First-principles data

When a PdCo3Ti4(11-20) slab in #166 (8.5 Å slab) is calculated with PBEsol, the D(E) averaged from about 0.2 eV below to about 0.2 eV above EF is 1.054 states/eV per atom and the spin polarization P close to the Fermi level is 0.60 %.

We ran AM05 on a neutral Au monovacancy (V_Au) in Cu2AuSiS4 in #121 (supercell size: 32 atoms) (remark: doubtful: the average over energy may be far from the value at the Fermi level itself, and can even change the other way) and found that its D(E) averaged from about 0.4 eV below to about 0.4 eV above EF is 0.581 states/eV per atom.

When a VTiGe(101) slab in #129 (9.5 Å slab) is calculated with r2SCAN, the calculated bandgap is 0.0 eV.

We ran r2SCAN+SOC on a Hg-for-Au substitution (Hg_Au) (next to 2 Au and 8 Cu) in AlCu4Au5 in #123 (on 1 of 20 sublattice sites) (remark: doubtful: it includes the strain energy of another functional's geometry) and found that its energy of substitution is 0.4 eV.

When a neutral Sc-on-Ga antisite (Sc_Ga) in SnGaRu2Sc4 in #166 (32-atom host supercell, chemical potentials taken from the elemental phases) is calculated with r2SCAN, the ΔEf is 1.9 eV.

We ran HSE06 on the (001) surface of NbCoGe in Pnma (7.1 Å film) (remark: doubtful: it includes the strain energy of another functional's geometry) and found that its surface formation energy is 3.0 J/m2.

When a Sn-for-vanadium substitution (Sn_V) in Fe3VZr2 in #194 (on 1 of 6 sublattice sites) is calculated with PBEsol+DMFT, the largest paramagnetic-state d-shell local moment at long times is 0.627 μ_B and the maximum instantaneous local moment of a d shell is 1.900 μ_B.

When a (111) thin film of WFr2Br6 (~12 Å thick, indexed on the ordered crystal's axes) is calculated with PBEsol, the work function is 4.0 eV.